Relaxed structures from a DFT study of vanadium on Mo's site beside O on Te's site in free-standing monolayer 2H-MoTe2

They can include metastable forms and reference structures, such as a clean host or a free molecule. Learned potentials proposed many of the starting structures, and made any amorphous part.

A slab (Mo35OTe71V, charge +2, net moment 1 μB), relaxed in r2SCAN+rVV10:
108
Lattice="21.2375 0 0 -10.6187 18.3922 0 0 0 20" pbc="T T F"
Te 0 2.005 7.979
Te 3.53 2.068 8.306
Te 17.707 2.068 8.307
Te -1.778 5.08 8.322
Te 1.778 5.08 8.322
Te 0 8.18 8.343
Te 7.071 2.052 8.396
Te 10.619 2.053 8.408
Te 14.166 2.052 8.396
Te 5.323 5.115 8.368
Te 8.851 5.115 8.396
Te 12.386 5.115 8.396
Te 15.915 5.115 8.368
Te -3.542 8.172 8.374
Te 3.541 8.172 8.374
Te 7.084 8.177 8.388
Te 10.619 8.178 8.418
Te 14.153 8.177 8.389
Te -5.32 11.242 8.408
Te -1.773 11.245 8.378
Te 1.773 11.245 8.378
Te 5.32 11.242 8.408
Te 8.854 11.254 8.407
Te 12.383 11.253 8.407
Te -7.071 14.305 8.351
Te -3.543 14.317 8.401
Te 0 14.311 8.394
Te 3.543 14.317 8.401
Te 7.071 14.306 8.351
Te 10.619 14.33 8.371
Te -8.884 17.399 8.426
Te -5.306 17.378 8.36
Te -1.767 17.382 8.382
Te 1.767 17.382 8.382
Te 5.306 17.378 8.359
Te 8.883 17.399 8.426
Mo -1.616 2.951 10.019
Mo 1.616 2.952 10.018
Mo 3.56 0.064 10.132
Mo 17.677 0.064 10.132
V 0 0.351 10.104
Mo 0 6.103 10.105
Mo 3.532 6.102 10.147
Mo 17.705 6.102 10.147
Mo 5.255 3.076 10.16
Mo 8.837 3.08 10.196
Mo 12.4 3.08 10.196
Mo 15.982 3.077 10.16
Mo 7.077 6.137 10.19
Mo 10.619 6.122 10.204
Mo 14.16 6.137 10.19
Mo -1.76 9.188 10.164
Mo 1.76 9.188 10.164
Mo 5.313 9.176 10.188
Mo 8.834 9.209 10.203
Mo 12.403 9.209 10.203
Mo 15.925 9.176 10.188
Mo -7.097 12.305 10.194
Mo -3.534 12.262 10.188
Mo 0 12.252 10.182
Mo 3.534 12.262 10.188
Mo 7.097 12.305 10.194
Mo 10.619 12.303 10.201
Mo -8.818 15.271 10.182
Mo -5.349 15.34 10.179
Mo 5.35 15.341 10.178
Mo 8.818 15.271 10.182
Mo -1.768 15.35 10.188
Mo 1.768 15.35 10.187
Mo -3.546 18.387 10.18
Mo 0 18.388 10.194
Mo 3.546 18.387 10.18
O 0 2 10.941
Te -8.926 17.472 11.84
Te 8.925 17.472 11.839
Te 3.395 2.08 11.925
Te 17.842 2.08 11.925
Te -1.711 4.984 11.879
Te 1.711 4.984 11.879
Te 0 8.12 11.944
Te 10.619 2.05 11.986
Te 7.031 2.053 11.966
Te 14.205 2.053 11.966
Te 5.28 5.102 11.969
Te 8.837 5.112 12.001
Te 12.4 5.112 12.001
Te 15.957 5.103 11.969
Te -3.515 8.138 11.961
Te 3.515 8.138 11.961
Te 7.069 8.17 12.002
Te 10.619 8.178 11.991
Te 14.169 8.17 12.002
Te -5.312 11.238 11.974
Te -1.767 11.223 11.979
Te 1.767 11.223 11.979
Te 5.312 11.238 11.975
Te 8.849 11.259 11.994
Te 12.389 11.259 11.995
Te -7.071 14.325 12.021
Te -3.55 14.321 11.971
Te 0 14.305 11.977
Te 3.55 14.321 11.97
Te 7.071 14.325 12.021
Te 10.619 14.349 12.002
Te -5.344 17.405 11.967
Te -1.78 17.383 11.993
Te 1.779 17.383 11.993
Te 5.344 17.404 11.967

A slab (Mo35OTe71V, charge +1, net moment 4 μB), relaxed in r2SCAN+rVV10:
108
Lattice="21.2375 0 0 -10.6187 18.3922 0 0 0 20" pbc="T T F"
Te 0.001 2.133 7.969
Te -1.787 5.154 8.315
Te 1.788 5.154 8.314
Te 3.499 2.073 8.353
Te 7.065 2.054 8.408
Te 10.619 2.055 8.414
Te 14.173 2.054 8.408
Te 17.74 2.073 8.354
Te 5.317 5.12 8.382
Te 8.85 5.111 8.423
Te 12.388 5.111 8.424
Te 15.922 5.12 8.382
Te -3.545 8.19 8.394
Te 0 8.21 8.363
Te 3.546 8.19 8.394
Te 7.083 8.175 8.418
Te 10.619 8.172 8.429
Te 14.155 8.175 8.418
Te -5.31 11.236 8.418
Te 5.311 11.236 8.417
Te 8.845 11.231 8.431
Te 12.393 11.231 8.431
Te -1.771 11.257 8.402
Te 1.772 11.257 8.402
Te -7.063 14.28 8.374
Te -3.545 14.315 8.421
Te 0 14.318 8.404
Te 3.546 14.315 8.421
Te 7.064 14.28 8.374
Te 10.619 14.281 8.397
Te -8.887 17.354 8.415
Te -5.31 17.37 8.364
Te -1.771 17.386 8.41
Te 1.772 17.386 8.41
Te 5.311 17.37 8.364
Te 8.888 17.354 8.416
V 0.001 0.377 10.04
Mo -1.572 3.065 10.032
Mo 1.574 3.065 10.031
Mo 3.557 0.024 10.145
Mo 17.681 0.023 10.145
Mo 0.001 6.128 10.117
Mo 7.05 0.002 10.192
Mo 10.619 0.018 10.208
Mo 14.189 0.002 10.192
Mo 5.258 3.083 10.173
Mo 8.839 3.064 10.212
Mo 12.399 3.064 10.212
Mo 15.981 3.083 10.174
Mo -3.532 6.121 10.166
Mo 3.533 6.121 10.166
Mo 7.065 6.128 10.209
Mo 10.619 6.129 10.223
Mo 14.173 6.128 10.209
Mo -5.306 9.188 10.21
Mo -1.764 9.199 10.185
Mo 1.764 9.199 10.185
Mo 5.307 9.188 10.21
Mo 8.845 9.189 10.225
Mo 12.393 9.189 10.225
Mo -7.07 12.272 10.216
Mo -3.54 12.26 10.207
Mo 0 12.272 10.201
Mo 3.541 12.26 10.207
Mo 7.07 12.272 10.216
Mo 10.619 12.259 10.22
Mo 8.818 15.244 10.192
Mo 12.421 15.244 10.192
Mo -5.348 15.348 10.194
Mo -1.764 15.343 10.204
Mo 1.765 15.343 10.204
Mo 5.349 15.348 10.194
O 0 2.146 10.945
Te -8.945 17.455 11.849
Te 8.946 17.455 11.849
Te 3.369 2.076 11.9
Te 17.87 2.076 11.9
Te -1.713 5.04 11.914
Te 1.714 5.04 11.914
Te 7.024 2.052 11.981
Te 10.619 2.051 12.01
Te 14.214 2.052 11.981
Te 5.274 5.102 11.987
Te 8.836 5.105 12.009
Te 12.402 5.104 12.01
Te 15.965 5.102 11.988
Te 0.001 8.141 11.961
Te -3.517 8.151 11.984
Te 3.518 8.151 11.983
Te 7.068 8.165 12.015
Te 10.619 8.17 12.022
Te 14.171 8.165 12.015
Te -5.3 11.233 12.008
Te -1.765 11.236 11.995
Te 1.766 11.236 11.995
Te 5.301 11.233 12.008
Te 8.842 11.24 12.013
Te 12.397 11.24 12.014
Te -7.068 14.31 12.031
Te -3.553 14.325 11.984
Te 0 14.314 12.002
Te 3.553 14.324 11.984
Te 7.069 14.31 12.031
Te 10.619 14.314 12.005
Te -5.352 17.398 11.987
Te -1.785 17.389 11.994
Te 1.786 17.389 11.994
Te 5.353 17.398 11.988

A slab (Mo35OTe71V, charge +1), relaxed in r2SCAN+rVV10:
108
Lattice="21.2375 0 0 -10.6187 18.3922 0 0 0 20" pbc="T T F"
Te 0 2.001 7.984
Te 3.533 2.066 8.31
Te 17.705 2.066 8.313
Te -1.776 5.074 8.322
Te 1.778 5.075 8.322
Te 0 8.178 8.343
Te 7.071 2.048 8.394
Te 14.167 2.048 8.395
Te 10.62 2.052 8.402
Te 5.324 5.114 8.364
Te 8.854 5.111 8.395
Te 12.385 5.112 8.396
Te 15.915 5.114 8.366
Te -3.544 8.167 8.373
Te 3.545 8.168 8.372
Te 7.085 8.176 8.392
Te 10.62 8.18 8.414
Te 14.154 8.176 8.392
Te -5.32 11.243 8.407
Te -1.772 11.243 8.377
Te 1.773 11.243 8.378
Te 5.321 11.243 8.407
Te 8.857 11.252 8.409
Te 12.382 11.252 8.409
Te -7.072 14.305 8.359
Te -3.545 14.314 8.398
Te 0.001 14.313 8.393
Te 3.546 14.314 8.398
Te 7.073 14.306 8.361
Te 10.619 14.331 8.379
Te -8.886 17.4 8.428
Te -5.305 17.378 8.362
Te -1.765 17.379 8.383
Te 1.766 17.379 8.384
Te 5.306 17.378 8.364
Te 8.886 17.401 8.428
Mo -1.616 2.949 10.02
Mo 1.618 2.948 10.019
Mo 3.556 0.059 10.133
Mo 17.683 0.059 10.135
V 0 0.349 10.108
Mo 0.001 6.101 10.103
Mo 3.532 6.098 10.143
Mo 17.708 6.096 10.144
Mo 10.619 0.002 10.19
Mo 5.26 3.082 10.157
Mo 8.838 3.074 10.192
Mo 12.401 3.073 10.192
Mo 15.977 3.082 10.159
Mo 7.079 6.131 10.186
Mo 10.619 6.129 10.2
Mo 14.16 6.132 10.187
Mo -1.765 9.183 10.16
Mo 1.766 9.183 10.16
Mo 5.311 9.181 10.185
Mo 8.839 9.207 10.201
Mo 12.401 9.207 10.202
Mo 15.928 9.18 10.186
Mo -7.098 12.298 10.195
Mo -3.534 12.262 10.185
Mo 0 12.256 10.177
Mo 3.535 12.262 10.185
Mo 7.099 12.298 10.195
Mo 10.619 12.302 10.203
Mo -8.82 15.279 10.186
Mo -5.345 15.341 10.179
Mo -1.772 15.344 10.185
Mo 1.774 15.344 10.185
Mo 5.345 15.341 10.18
Mo 8.821 15.279 10.186
Mo -3.543 18.385 10.178
Mo 3.544 18.386 10.179
O 0.001 2.002 10.943
Te -8.924 17.475 11.846
Te 8.926 17.475 11.848
Te 3.403 2.08 11.92
Te 17.835 2.081 11.922
Te -1.709 4.983 11.877
Te 1.711 4.983 11.875
Te 0.001 8.12 11.936
Te 10.619 2.049 11.982
Te 7.033 2.051 11.961
Te 14.204 2.051 11.963
Te 5.282 5.103 11.965
Te 8.84 5.108 11.993
Te 12.398 5.108 11.993
Te 15.956 5.104 11.966
Te -3.515 8.134 11.955
Te 3.517 8.134 11.955
Te 7.068 8.167 11.992
Te 10.619 8.177 11.991
Te 14.171 8.168 11.994
Te -5.309 11.238 11.972
Te -1.764 11.22 11.971
Te 1.765 11.22 11.97
Te 5.31 11.238 11.972
Te 8.85 11.255 11.995
Te 12.388 11.255 11.994
Te -7.069 14.324 12.016
Te -3.549 14.318 11.969
Te 0 14.305 11.972
Te 3.55 14.318 11.97
Te 7.071 14.324 12.016
Te 10.619 14.349 12.002
Te -5.341 17.405 11.964
Te -1.776 17.38 11.986
Te 1.776 17.381 11.986
Te 5.341 17.404 11.966

A slab (Mo35OTe71V, net moment 1 μB), relaxed in r2SCAN+rVV10:
108
Lattice="21.2375 0 0 -10.6187 18.3922 0 0 0 20" pbc="T T F"
Te 0 2.026 7.988
Te 3.527 2.069 8.328
Te 17.71 2.069 8.328
Te -1.777 5.085 8.333
Te 1.777 5.085 8.333
Te 7.069 2.048 8.406
Te 14.168 2.048 8.406
Te 10.618 2.051 8.412
Te 5.318 5.116 8.375
Te 8.851 5.111 8.414
Te 12.386 5.111 8.414
Te 15.919 5.116 8.375
Te -3.541 8.169 8.391
Te 0 8.18 8.357
Te 3.541 8.169 8.391
Te 7.081 8.176 8.41
Te 10.618 8.178 8.421
Te 14.156 8.176 8.411
Te -5.315 11.241 8.413
Te -1.772 11.243 8.399
Te 1.772 11.243 8.399
Te 5.314 11.241 8.413
Te 8.848 11.244 8.418
Te 12.389 11.244 8.418
Te -7.074 14.305 8.376
Te -3.545 14.313 8.412
Te 0 14.311 8.403
Te 3.545 14.313 8.412
Te 7.074 14.305 8.376
Te 10.618 14.312 8.397
Te -8.895 17.405 8.418
Te -5.31 17.375 8.367
Te -1.768 17.378 8.402
Te 1.768 17.378 8.401
Te 5.31 17.375 8.367
Te 8.894 17.405 8.418
Mo -1.605 2.963 10.028
Mo 1.604 2.963 10.028
Mo 3.55 0.049 10.136
Mo 17.687 0.049 10.136
V 0 0.335 10.093
Mo 0 6.106 10.116
Mo 10.618 0.006 10.202
Mo 5.263 3.086 10.166
Mo 8.84 3.068 10.204
Mo 12.397 3.068 10.204
Mo 15.974 3.086 10.167
Mo 3.532 6.098 10.159
Mo 7.069 6.128 10.199
Mo 10.618 6.132 10.212
Mo 14.168 6.128 10.199
Mo 17.705 6.098 10.159
Mo -5.305 9.187 10.199
Mo -1.761 9.181 10.177
Mo 1.76 9.181 10.177
Mo 5.304 9.187 10.199
Mo 8.844 9.2 10.212
Mo 12.393 9.2 10.213
Mo -7.083 12.285 10.205
Mo -3.541 12.26 10.199
Mo 0 12.262 10.194
Mo 3.54 12.26 10.199
Mo 7.083 12.285 10.205
Mo 10.618 12.275 10.208
Mo -8.826 15.303 10.185
Mo -5.34 15.346 10.189
Mo -1.768 15.338 10.198
Mo 1.768 15.338 10.198
Mo 5.34 15.346 10.188
Mo 8.825 15.302 10.185
Mo -3.556 18.385 10.188
Mo 3.555 18.385 10.188
O 0 2.007 10.943
Te 3.398 2.075 11.916
Te 17.839 2.075 11.916
Te -1.71 4.984 11.89
Te 1.709 4.984 11.89
Te -8.938 17.49 11.86
Te 8.937 17.49 11.86
Te 7.029 2.049 11.97
Te 10.618 2.048 11.996
Te 14.208 2.049 11.97
Te 5.278 5.1 11.98
Te 8.837 5.107 12
Te 12.4 5.107 12
Te 15.959 5.1 11.98
Te -3.516 8.134 11.969
Te 0 8.118 11.954
Te 3.515 8.134 11.969
Te 7.067 8.169 12
Te 10.618 8.177 12.006
Te 14.17 8.169 12
Te -5.308 11.238 11.991
Te -1.767 11.223 11.982
Te 1.766 11.223 11.982
Te 5.307 11.238 11.991
Te 8.845 11.251 12.002
Te 12.391 11.251 12.002
Te -7.08 14.329 12.012
Te -3.553 14.32 11.979
Te 0 14.306 11.99
Te 3.552 14.32 11.979
Te 7.079 14.329 12.012
Te 10.618 14.337 11.988
Te -5.354 17.404 11.973
Te -1.782 17.381 11.991
Te 1.781 17.381 11.991
Te 5.353 17.404 11.973

A slab (Mo35OTe71V, net moment 3 μB), relaxed in r2SCAN+rVV10:
108
Lattice="21.2375 0 0 -10.6187 18.3922 0 0 0 20" pbc="T T F"
Te 0.013 2.113 7.968
Te 3.514 2.08 8.326
Te -1.781 5.149 8.31
Te 1.788 5.129 8.338
Te 14.177 2.05 8.409
Te 7.067 2.054 8.408
Te 10.618 2.053 8.416
Te 17.749 2.069 8.364
Te 5.319 5.123 8.385
Te 8.852 5.112 8.42
Te 12.39 5.109 8.425
Te 15.925 5.117 8.378
Te -3.54 8.185 8.399
Te 0.006 8.206 8.362
Te 3.546 8.188 8.391
Te 7.083 8.176 8.424
Te 10.62 8.174 8.43
Te 14.158 8.174 8.418
Te -5.307 11.238 8.415
Te 5.31 11.236 8.419
Te 8.846 11.237 8.433
Te 12.393 11.233 8.428
Te -1.769 11.255 8.401
Te 1.773 11.254 8.407
Te -7.063 14.284 8.37
Te -3.543 14.316 8.415
Te 0.001 14.317 8.406
Te 3.546 14.313 8.423
Te 7.062 14.281 8.375
Te 10.621 14.29 8.4
Te -8.895 17.362 8.393
Te -5.321 17.38 8.375
Te -1.77 17.383 8.403
Te 1.771 17.383 8.411
Te 5.306 17.365 8.362
Te 8.889 17.354 8.426
V 0.038 0.378 10.044
Mo 1.601 3.01 10.032
Mo -1.556 3.071 10.033
Mo 17.671 0.005 10.147
Mo 3.521 0.061 10.126
Mo -0.007 6.133 10.118
Mo 7.064 -0.001 10.188
Mo 10.616 0.012 10.206
Mo 5.256 3.083 10.17
Mo 8.84 3.071 10.209
Mo 12.402 3.06 10.21
Mo 15.979 3.089 10.172
Mo 3.539 6.131 10.168
Mo 7.073 6.126 10.208
Mo 10.619 6.13 10.221
Mo 14.179 6.126 10.206
Mo 17.706 6.109 10.164
Mo -5.304 9.191 10.207
Mo -1.755 9.199 10.184
Mo 1.768 9.192 10.185
Mo 5.301 9.19 10.211
Mo 8.848 9.193 10.224
Mo 12.395 9.19 10.222
Mo -7.071 12.273 10.211
Mo -3.537 12.263 10.204
Mo -0.001 12.272 10.2
Mo 3.543 12.26 10.208
Mo 7.068 12.273 10.217
Mo 10.624 12.263 10.218
Mo 8.811 15.241 10.194
Mo -8.811 15.261 10.187
Mo -5.344 15.338 10.188
Mo -1.767 15.344 10.201
Mo 1.766 15.34 10.204
Mo 5.344 15.348 10.196
Mo 3.57 18.389 10.193
O -0.012 2.128 10.951
Te -8.952 17.461 11.847
Te 8.942 17.457 11.847
Te 3.381 2.078 11.913
Te 17.873 2.073 11.889
Te -1.71 5.039 11.917
Te 1.715 5.018 11.896
Te 10.618 2.05 12.003
Te 7.024 2.05 11.974
Te 14.217 2.05 11.978
Te 5.277 5.101 11.983
Te 8.839 5.105 12.01
Te 12.405 5.103 12.004
Te 15.967 5.1 11.988
Te -3.514 8.147 11.974
Te 0.004 8.139 11.962
Te 3.518 8.15 11.988
Te 7.068 8.166 12.009
Te 10.621 8.171 12.018
Te 14.174 8.165 12.009
Te -5.299 11.237 12.001
Te -1.765 11.235 11.991
Te 1.765 11.233 11.99
Te 5.301 11.233 12.008
Te 8.845 11.245 12.01
Te 12.399 11.242 12.009
Te -7.067 14.314 12.022
Te -3.553 14.326 11.981
Te -0.002 14.315 11.998
Te 3.552 14.323 11.984
Te 7.067 14.311 12.032
Te 10.626 14.323 11.998
Te -5.373 17.411 11.958
Te -1.787 17.387 11.995
Te 1.783 17.387 11.992
Te 5.347 17.394 11.994

A slab (Mo35OTe71V, charge +1), relaxed in HSE06:
108
Lattice="21.0747 0 0 -10.5374 18.2512 0 0 0 20" pbc="T T F"
Te 0 1.983 7.99
Te 3.505 2.05 8.306
Te 17.569 2.05 8.306
Te -1.763 5.034 8.324
Te 1.763 5.034 8.324
Te 0 8.114 8.342
Te -7.01 14.186 8.335
Te 7.01 14.186 8.335
Te 7.016 2.031 8.394
Te 10.537 2.034 8.398
Te 14.059 2.031 8.394
Te 5.283 5.074 8.359
Te 8.786 5.068 8.391
Te 12.289 5.068 8.392
Te 15.792 5.074 8.359
Te -3.516 8.103 8.37
Te 3.515 8.103 8.37
Te 7.029 8.108 8.385
Te 10.537 8.112 8.408
Te 14.045 8.108 8.385
Te -5.279 11.153 8.403
Te -1.758 11.154 8.375
Te 1.758 11.154 8.375
Te 5.279 11.152 8.403
Te 8.783 11.159 8.399
Te 12.291 11.159 8.399
Te -3.517 14.204 8.397
Te 0 14.2 8.388
Te 3.517 14.204 8.397
Te 10.537 14.212 8.379
Te -5.263 17.241 8.359
Te -1.75 17.244 8.379
Te 1.75 17.244 8.379
Te 5.263 17.241 8.359
Te -8.812 17.26 8.433
Te 8.813 17.26 8.434
Mo -1.608 2.922 10.014
Mo 1.608 2.921 10.013
Mo 3.536 0.064 10.123
Mo 17.539 0.064 10.124
V 0.001 0.358 10.095
Mo 5.215 3.059 10.146
Mo 15.859 3.06 10.147
Mo 3.509 6.049 10.134
Mo 17.566 6.049 10.134
Mo 0 6.053 10.096
Mo 10.537 0.001 10.179
Mo 8.772 3.047 10.181
Mo 12.303 3.047 10.181
Mo 7.024 6.081 10.174
Mo 10.537 6.079 10.188
Mo 14.051 6.081 10.174
Mo -1.751 9.111 10.15
Mo 1.751 9.111 10.15
Mo 5.271 9.105 10.173
Mo 8.768 9.133 10.187
Mo 12.307 9.134 10.187
Mo 15.803 9.105 10.173
Mo -7.046 12.211 10.179
Mo -3.508 12.165 10.173
Mo 0 12.161 10.167
Mo 3.508 12.165 10.173
Mo 7.046 12.211 10.18
Mo 10.538 12.186 10.186
Mo -8.723 15.137 10.17
Mo 8.724 15.137 10.17
Mo -5.316 15.215 10.166
Mo -1.756 15.226 10.174
Mo 1.756 15.226 10.174
Mo 5.316 15.215 10.166
Mo -3.516 18.237 10.167
Mo 3.516 18.237 10.167
O 0.001 1.978 10.942
Te -8.851 17.324 11.814
Te 8.852 17.324 11.813
Te 6.978 2.033 11.94
Te 14.097 2.033 11.94
Te 3.38 2.063 11.907
Te 17.694 2.063 11.907
Te -1.701 4.945 11.858
Te 1.701 4.945 11.858
Te 5.243 5.063 11.949
Te 15.831 5.064 11.949
Te -3.491 8.07 11.937
Te 0 8.058 11.921
Te 3.49 8.07 11.937
Te -5.271 11.148 11.949
Te 5.271 11.148 11.949
Te -3.523 14.207 11.946
Te 3.523 14.207 11.946
Te -5.299 17.265 11.946
Te 5.299 17.265 11.946
Te 10.537 2.032 11.965
Te 8.772 5.066 11.974
Te 12.302 5.066 11.973
Te 7.015 8.101 11.973
Te 10.537 8.112 11.969
Te 14.06 8.101 11.973
Te -1.752 11.133 11.953
Te 1.752 11.133 11.952
Te 8.779 11.163 11.971
Te 12.296 11.163 11.972
Te -7.008 14.203 12.01
Te 0 14.193 11.955
Te 7.008 14.204 12.01
Te 10.537 14.228 11.966
Te -1.761 17.245 11.969
Te 1.761 17.246 11.968

A slab (Mo35OTe71V, charge +1, net moment 4 μB), relaxed in HSE06:
108
Lattice="21.0747 0 0 -10.5374 18.2512 0 0 0 20" pbc="T T F"
Te 0 2.143 7.983
Te -1.774 5.126 8.295
Te 1.774 5.126 8.294
Te 5.261 17.228 8.35
Te 7.012 2.03 8.407
Te 10.537 2.035 8.405
Te 14.063 2.031 8.407
Te 3.474 2.051 8.365
Te 17.6 2.051 8.365
Te 5.275 5.078 8.371
Te 8.782 5.066 8.419
Te 12.293 5.066 8.419
Te 15.8 5.078 8.371
Te -3.521 8.123 8.392
Te 0 8.148 8.358
Te 3.521 8.123 8.392
Te 7.029 8.105 8.41
Te 10.537 8.103 8.42
Te 14.046 8.105 8.41
Te -5.27 11.145 8.408
Te 5.27 11.145 8.408
Te 8.774 11.137 8.424
Te 12.301 11.137 8.424
Te -1.758 11.169 8.397
Te 1.758 11.169 8.397
Te -7.008 14.166 8.363
Te -3.521 14.202 8.421
Te 0 14.205 8.398
Te 3.521 14.202 8.421
Te 7.008 14.166 8.363
Te 10.537 14.16 8.397
Te -8.811 17.215 8.42
Te -5.261 17.228 8.35
Te -1.756 17.248 8.408
Te 1.756 17.248 8.408
Te 8.811 17.215 8.42
V 0 0.384 10.05
Mo -1.569 3.085 10.027
Mo 1.568 3.085 10.027
Mo 0 6.078 10.104
Mo -6.983 18.248 10.141
Mo 6.983 18.249 10.14
Mo 10.537 0.019 10.197
Mo 8.775 3.032 10.199
Mo 12.299 3.032 10.199
Mo 5.224 3.069 10.162
Mo 15.851 3.069 10.162
Mo 3.503 6.061 10.153
Mo 7.004 6.075 10.195
Mo 10.537 6.08 10.209
Mo 14.07 6.075 10.195
Mo 17.572 6.061 10.153
Mo -1.751 9.126 10.171
Mo 1.751 9.126 10.171
Mo 5.271 9.116 10.196
Mo 8.776 9.11 10.21
Mo 12.298 9.11 10.21
Mo 15.803 9.116 10.196
Mo -7.013 12.175 10.202
Mo -3.518 12.159 10.194
Mo 0 12.178 10.188
Mo 3.518 12.159 10.194
Mo 7.013 12.175 10.202
Mo 10.538 12.151 10.206
Mo 8.742 15.112 10.181
Mo 12.333 15.112 10.181
Mo -5.313 15.233 10.184
Mo -1.749 15.22 10.193
Mo 1.749 15.22 10.193
Mo 5.314 15.233 10.184
Mo -3.547 18.241 10.183
Mo 3.547 18.241 10.182
O 0 2.148 10.935
Te -8.861 17.303 11.84
Te 8.86 17.304 11.84
Te 3.353 2.058 11.872
Te 17.722 2.058 11.872
Te -1.7 5.018 11.911
Te 1.7 5.018 11.911
Te 0 8.081 11.939
Te 6.972 2.031 11.959
Te 10.537 2.032 11.994
Te 14.103 2.031 11.959
Te 5.233 5.062 11.974
Te 8.768 5.061 11.986
Te 12.307 5.061 11.986
Te 15.842 5.063 11.974
Te -3.493 8.085 11.957
Te 3.493 8.085 11.957
Te 7.014 8.096 11.993
Te 10.537 8.101 12.002
Te 14.061 8.096 11.993
Te -5.261 11.142 11.989
Te -1.752 11.147 11.973
Te 1.752 11.147 11.973
Te 5.261 11.142 11.989
Te 8.771 11.144 11.991
Te 12.304 11.144 11.991
Te -7.012 14.193 12.017
Te -3.528 14.209 11.961
Te 0 14.201 11.985
Te 3.528 14.209 11.961
Te 7.012 14.193 12.017
Te 10.537 14.188 11.982
Te -5.3 17.253 11.986
Te -1.769 17.251 11.974
Te 1.769 17.251 11.974
Te 5.3 17.253 11.986

A slab (Mo35OTe71V, charge +1, net moment 2 μB), relaxed in HSE06:
108
Lattice="21.0747 0 0 -10.5374 18.2512 0 0 0 20" pbc="T T F"
Te 0.014 2.06 7.999
Te 3.506 2.055 8.326
Te -1.764 5.084 8.303
Te 1.772 5.068 8.331
Te 7.02 2.038 8.4
Te 10.535 2.039 8.402
Te 14.055 2.032 8.401
Te 17.585 2.041 8.36
Te 5.283 5.083 8.369
Te 8.786 5.076 8.405
Te 12.292 5.072 8.41
Te 15.798 5.076 8.361
Te -3.515 8.112 8.388
Te 0.005 8.13 8.351
Te 3.52 8.116 8.383
Te 7.03 8.115 8.405
Te 10.537 8.114 8.41
Te 14.046 8.112 8.398
Te -5.274 11.155 8.402
Te -1.757 11.163 8.39
Te 1.76 11.162 8.396
Te 5.274 11.154 8.405
Te 8.778 11.155 8.415
Te 12.295 11.151 8.406
Te -7.022 14.193 8.369
Te -3.518 14.205 8.405
Te -0.001 14.204 8.396
Te 3.518 14.203 8.415
Te 7.015 14.191 8.375
Te 10.535 14.19 8.386
Te -5.266 17.245 8.365
Te -1.754 17.248 8.396
Te 1.752 17.248 8.405
Te 5.248 17.232 8.351
Te -8.816 17.27 8.398
Te 8.805 17.258 8.436
Mo -1.564 3.013 10.023
Mo 1.6 2.959 10.022
Mo 3.519 0.051 10.129
V 0.025 0.308 10.105
Mo 17.57 6.042 10.144
Mo -0.007 6.068 10.105
Mo 3.514 6.065 10.149
Mo 7.011 -0.001 10.176
Mo 10.533 0.017 10.191
Mo 12.299 3.039 10.192
Mo 5.225 3.066 10.156
Mo 8.776 3.05 10.191
Mo 15.841 3.069 10.157
Mo 7.019 6.082 10.187
Mo 10.537 6.089 10.198
Mo 14.069 6.082 10.184
Mo -1.743 9.118 10.164
Mo 1.752 9.112 10.166
Mo 5.267 9.12 10.189
Mo 8.779 9.127 10.2
Mo 12.298 9.125 10.197
Mo 15.803 9.119 10.184
Mo -7.031 12.186 10.189
Mo -3.515 12.166 10.184
Mo -0.002 12.173 10.182
Mo 3.519 12.163 10.19
Mo 7.023 12.188 10.197
Mo 10.544 12.175 10.194
Mo -8.766 15.189 10.168
Mo -5.302 15.228 10.175
Mo -1.754 15.223 10.186
Mo 1.75 15.219 10.189
Mo 5.3 15.242 10.185
Mo 8.762 15.165 10.179
Mo 3.539 18.246 10.182
Mo 6.969 18.249 10.151
O -0.016 2.036 10.926
Te 3.384 2.064 11.903
Te 17.697 2.057 11.878
Te -1.699 4.984 11.893
Te 1.703 4.967 11.875
Te -3.492 8.076 11.942
Te 0.002 8.068 11.938
Te -8.85 17.337 11.869
Te 8.838 17.332 11.874
Te 6.98 2.039 11.953
Te 10.534 2.038 11.984
Te 14.092 2.038 11.957
Te 5.245 5.067 11.964
Te 8.774 5.072 11.983
Te 12.306 5.07 11.976
Te 15.836 5.065 11.967
Te 3.494 8.08 11.957
Te 7.017 8.106 11.982
Te 10.539 8.114 11.989
Te 14.061 8.105 11.981
Te -1.755 11.142 11.964
Te 1.752 11.14 11.964
Te 5.267 11.149 11.981
Te -5.268 11.152 11.971
Te 8.78 11.161 11.982
Te 12.3 11.157 11.983
Te -7.028 14.216 11.988
Te -3.527 14.21 11.958
Te -0.004 14.198 11.977
Te 3.522 14.207 11.962
Te 7.022 14.212 12.001
Te 10.543 14.212 11.974
Te -5.306 17.269 11.955
Te -1.769 17.25 11.973
Te 1.76 17.251 11.971
Te 5.278 17.253 11.993
